Crystal  System  Functional  Remark  ¹¹⁵In NMR quadrupolar coupling parameter C_Q [MHz]
underdense amorphous InGaZnO₄ of density 5.53 g/cm³  In atom (bonded to 5 O; 2.61 Å from the defect) at interstitial H (charge +1; as a hydroxyl; nearest metals Zn at 2.5 Å, In at 2.6 Å, Zn at 2.6 Å, Ga at 2.7 Å and Zn at 2.9 Å)  HSE06 on r2SCAN geometries  such values missed their lab check, which had only other elements; a learned potential made the glass; the structure isn't a minimum in HSE06; includes a lasting rearrangement of the glass  181